Ag$_2$Lu [I4/mmm], r2SCAN structure | PBEsol + Boltzmann transport with a constant mean free path (remark: the same calculation in r2SCAN missed its lab check) | ordinary weak-field Hall coefficient at 295 K (negative if electron-like) (field along a) -3.43 ×10⁻¹⁰ m³/C | ordinary weak-field Hall coefficient at 295 K (negative if electron-like) (field along c) 2.94 ×10⁻¹⁰ m³/C | ordinary weak-field Hall coefficient at 295 K (negative if electron-like) (averaged over directions) -1.30 ×10⁻¹⁰ m³/C
wz-AlN, (0001) film at -1% biaxial strain | PBEsol (remark: the same calculation in r2SCAN+rVV10 missed its lab check) | electromechanical coupling kt² 5.7 %
polar orthorhombic (Pca21) Hf0.5Zr0.5O2 with Ti on 18.8% of the cation sites, stress-free, one quasi-random Hf13Zr13Ti6O64 cell | r2SCAN+rVV10 | mean Born effective charge of Ti 5.28 e | mean Born effective charge of Hf 5.32 e | mean Born effective charge of Zr 5.39 e | mean Born effective charge of O -2.67 e
antiparallel bilayer of SnS2 on H-MoTe2 midway between AbA BaC and AbA CbA stacking, sites lettered from the bottom, anions in capitals, strained to a common lattice | LDA (remark: not checked against measurements) | energy relative to AbA BaC stacking 33.49 meV per unit cell | interlayer spacing between the facing atomic planes 3.168 Å | electrostatic potential step (vacuum above minus below) -183.3 mV
gaseous RhHCl2, name: dichlorohydridorhodium | ωB97X-D3(BJ) (remark: a ground state's spin is unsure) | zero-point energy 0.239 eV
GaInZnO$_4$ [R3m], silicon in an interstitial position | DD-RSH-CAM + a hydrogenic model with r2SCAN's band mass (remark: a lower state may be missing; a less sure level; the host's gap may be too wide; this method missed its lab check) | transition level above valence band (+2/+1) 4.36 eV | transition level below conduction band (+2/+1) 0.11 eV | transition level above valence band (+1/0) 4.44 eV | transition level below conduction band (+1/0) 0.03 eV
Si, gold on a lattice site adjacent to fluorine in an interstitial position, charge +1, Cs but nearly C3v symmetry | HSE06 at r2SCAN's lattice (remark: further local modes may be missing) | bond length F-Si (at the defect, 64-site cell, one k-point) 1.617 Å
Pt$_2$Si [I4/mmm], 0.2 at.% excess Si | r2SCAN + dilute-defect thermodynamics (remark: this method missed its lab check on diffusion in compounds; a lower path may exist) | effective activation energy at 300 °C of diffusion by the Si vacancy, formation plus migration (in the basal plane) 6.04 eV | effective activation energy at 300 °C of diffusion by the Pt antisite-vacancy pair, formation plus migration (in the basal plane) 11.19 eV | effective activation energy at 300 °C of diffusion by the Si antisite-vacancy pair, formation plus migration (in the basal plane) 0.74 eV